Calculated properties

[r2SCAN] tungstenite (tungsten(IV) sulfide) in P63/mmc, #194, vacancy–N defect pair (VS–NS), 2H polytype, at the measured lattice, charge +1, C3v symmetry, local vibrational mode: the highest of 2, 2-fold degenerate: isotope shift of the harmonic wavenumber (¹⁵N in place of ¹⁴N at the defect's N) = -24.1 cm-1